First-principles data

With PBE, we obtain for the (0001) surface of α-Ti (9.3 Å thick) a ⟨dNN⟩ of 2.738 Å, a slab thickness between the outermost nuclei of 6.747 Å and a separation of the closest pair of atoms of 2.738 Å.

Calculations on the (110) surface of cubic Mg2AuCd (space group No. 225) (4.7 Å thick) with RPBE yield a theoretical VBM–CBM gap of 0.0 eV.

With PBE, we obtain for Te substituting for S (site 3 of 3) in HfSSe (space group P3m1) (1 in 12) (remark: doubtful: it includes the strain energy of another functional's geometry) an energy of substitution of 1.2 eV.

With PBE, we obtain for perovskite SrTaNO2 (space group No. 140) a V/N of 13 Å³ per atom.

With r2SCAN, we obtain for the point defect Pb_In (site 2 of 5) in triclinic In5AlAs6 (space group No. 1) (site fraction 1/10) a lattice constant a of 4.290 Å, a cell parameter along the b axis of 7.442 Å, a cell length c of 11.38 Å, a mean dopant–neighbour distance over the 4 closest atoms of 2.761 Å and a ΔV_atom/V_atom of 2.115 %.

Calculations on rhombohedral Al4C (space group No. 166) with PBE yield a density of states within about 0.4 eV of the Fermi energy of 0.208 states/eV per atom.

With EAM (force field), we obtain for orthorhombic CoNiPd2 (space group No. 25) a Debye temperature from elastic constants of 309.7 K.

With PBE, we obtain for In2GaPAs2 (space group Imm2) a bulk elastic modulus of 55 GPa.

Calculations on the point defect V_Pb (q = 0) in cubic Ta6SnPb (space group No. 200) (32 atoms/cell) with PBEsol yield an average displacement of first-nearest-neighbor atoms away from the defect site of -0.119 Å and a maximum change in position of a host atom of 0.133 Å.

With r2SCAN, we obtain for InAl3O6 (space group R3) an arithmetic mean of the Voigt and Reuss shear moduli of 123.9 GPa, a Young's modulus (Voigt–Reuss–Hill average) of 314.1 GPa, a C11 of 432.8 GPa, a C12 of 168.8 GPa, a C13 of 113.8 GPa and a C33 of 382.3 GPa.

Calculations on a sheet of BiSbSeTe2 (space group C2/m) (2 layers) with HSE06@PBE yield a theoretical VBM–CBM gap of 0.7 eV.

Calculations on the (0001) surface of rhombohedral Fe3Ni2 (space group No. 166) (4.1 Å thick) with LDA (remark: doubtful: it includes the strain energy of another functional's geometry) yield a surface energy γ of 3.1 J/m^2.

With PBEsol, we obtain for N substituting for O (site 2 of 3) in moganite (SiO2) (space group C2/c) (8.33% N) a net magnetic moment of the simulation cell (spin only) of 1 Bohr magnetons and a maximum local spin moment of 0.539 Bohr magnetons.

With PBEsol, we obtain for the (10-10) surface of rhombohedral MoRe (space group No. 166) (4.8 Å thick) (remark: doubtful: it includes the strain energy of another functional's geometry) a surface energy γ of 3.3 J/m^2.

Calculations on monoclinic HfTa4NbN6 (space group No. 8) with SevenNet-0 (machine-learned potential) yield an arithmetic mean of the Voigt and Reuss shear moduli of 107.6 GPa, a Young's modulus (Voigt–Reuss–Hill average) of 289.9 GPa and a highest Γ-point phonon frequency of the simulation cell of 631.1 cm-1.

Calculations on the point defect Cd_i (q = 0) in cubic AuCdSb (space group No. 216) (24 atoms/cell) with LDA (remark: doubtful: the average over energy may be far from the value at the Fermi level itself, and can even change the other way) yield a density of states within about 0.4 eV of the Fermi energy of 0.336 states/eV per atom.

With PBE, we obtain for tetragonal CdZnTe2 (space group No. 122) a lattice constant a of 6.413 Å, a cell length c of 12.71 Å, a volumetric mass density of 5.500 g/cm³, a ⟨dNN⟩ of 2.728 Å and an average distance between Zn and its 4 nearest neighbours of 2.683 Å.

With PET-MAD-S 1.6 (machine-learned potential), we obtain for the (100) surface of orthorhombic Hg2ZnSeTe2 (space group No. 44) (8.8 Å thick) a surface energy γ of 0.2 J/m^2.

With PBE, we obtain for the point defect Zn_Al (next to 3 Ag and 9 Al) in trigonal CoAg2Al5 (space group No. 164) (site fraction 1/20) an energy of substitution of 0.1 eV.

With r2SCAN, we obtain for the point defect Nb_Te in rhombohedral Ni3TeO6 (space group No. 146) (site fraction 1/4) (remark: not the ground state) a net magnetic moment of the simulation cell (spin only) of 23 Bohr magnetons and a maximum local spin moment of 1.649 Bohr magnetons.

Calculations on the (001) surface of CdSb-type ZnAs (3.8 Å thick) with PBE+D3 yield an ionization energy of 4.7 eV.

Calculations on the (010) surface of monoclinic SrSnO2 (space group No. 11) (4.4 Å thick) with HSE06@PBE yield a theoretical minimum direct energy gap of 3.048 eV.

Calculations on the (10-10) surface of hexagonal MgLiP (space group No. 189) (5.7 Å thick) with LAK yield an ionization energy of 4.1 eV.

Calculations on the (010) surface of orthorhombic InSb (space group No. 59) (15.2 Å thick) with PBE yield a density of states within about 0.2 eV of the Fermi energy of 0.544 states/eV per atom.

Calculations on the (10-11) surface of tr3-CaSi2 (9.7 Å thick) with PBEsol yield a work function Φ of 3.9 eV.

Calculations on the (11-20) surface of trigonal Sn3C2Ge (space group No. 156) (3.8 Å thick) with PBE yield a theoretical VBM–CBM gap of 0.6 eV.

With PBE, we obtain for HfZrSiGeO8 (space group I-4m2) an effective mass of electrons of 0.65 m_0.

With r2SCAN, we obtain for the (0001) surface of CO2 (space group P3121) (4.6 Å film) an EA of 3.6 eV.

Calculations on the point defect As_S (next to 2 Mo and 1 Re) in orthorhombic MoReS2Te2 (space group No. 44) (12.5% As doping) with PBE (remark: doubtful: the average over energy may be far from the value at the Fermi level itself, and can even change the other way) yield a density of states within about 0.4 eV of the Fermi energy of 0.471 states/eV per atom.

With MACE-MPA-0 (machine-learned potential), we obtain for tetragonal TiWCr2C2 (space group No. 99) (remark: without LO-TO splitting) an ω_max(Γ) of 624 cm-1.

With PBEsol, we obtain for the point defect Sc_i (q = 0) in trigonal ScIn2Al3N6 (space group No. 156) (36 atoms/cell) a net magnetic moment of the simulation cell (spin only) of 0.994 Bohr magnetons and a maximum local spin moment of 0.207 Bohr magnetons.

Calculations on the (001) surface of LaNiSi2 (space group Cmcm) (4.1 Å film) with PET-OMat-S (machine-learned potential) yield a surface energy γ of 1.3 J/m^2.